DFT results

Q: What does DFT-LDA give for cubic perovskite barium zirconium oxide?
A: The mean electronic relative permittivity is 4.922, the long-wavelength refractive index (mean over directions) is 2.219 and the birefringence (extraordinary less ordinary index) is 0.000.
In experiments on it, the electronic permittivity is 4.

Task: estimate the GGA-PBEsol result for potassium lithium mercury sulfide (KLiHgS$_{2}$) (space group I-4m2, no. 119) (remark: doubtful).
Answer: mean electronic relative permittivity 5.773 and long-wavelength refractive index (mean over directions) 2.403